Calculated properties

Se_S adjacent to V_S in the same S plane, free-standing 2H-WS$_{2}$ single layer / rev-vdW-DF2 (remark: not checked against measurements) / association energy (neutral pair from neutral constituents, energy released on pairing): 0.02 eV